DFT results

Ti8MoC6Sb2 (space group Cm); r²SCAN; volumetric mass density 5.73 g/cm3; ΔE vs. competing phases 28 meV atom⁻¹; DOS at the Fermi level 0.51 per eV per atom
AgAu2NbTe4 (space group P-42m); r²SCAN+rVV10; volumetric mass density 7.53 g/cm3; ΔE vs. competing phases 19 meV atom⁻¹; E_coh 3.69 eV atom⁻¹
La5RhSn4 (space group Cmcm); r²SCAN; volumetric mass density 6.88 g/cm3; ΔE vs. competing phases 74 meV atom⁻¹; E_coh 4.67 eV atom⁻¹; DOS at the Fermi level 0.54 per eV per atom
HfZrNi2Ge2 (space group P-4m2); r²SCAN; volumetric mass density 8.89 g/cm3; ΔE vs. competing phases 1 meV atom⁻¹; E_coh 5.68 eV atom⁻¹